DFT results

When Rb3GdF6 [Fm-3m] is calculated with PBE+U, the net moment is 0.7 μB/atom. When TaCrN2 [P4/mmm, #123] is calculated with DFT-r2SCAN, the net moment is 0.7 μB/atom. We ran DFT-PBEsol on Cr3Si-type V3Ni (on the lattice of V3Pt) and found that its net moment is 0.0 μB/atom. When AlCo2Ni [P21/m] is calculated with DFT-PBEsol, the net moment is 0.7 μB/atom. When LiSrV2F11 [I4/m] is calculated with PBE+U, the net moment is 0.0 μB/atom. We ran DFT-PBEsol on PdNi2 [P-3m1, #164] (+2% uniaxial strain along [0001]) (remark: doubtful: the run may have ended in a false, metastable or unconverged electronic or spin state) and found that its net moment is 0.0 μB/atom. We ran revPBE on RuFe5Pt2 [Cmmm, #65] and found that its net moment is 1.8 μB/atom. When SrCr3Fe4O12 [Im-3, #204] is calculated with DFT-r2SCAN, the net moment is 0.5 μB/atom.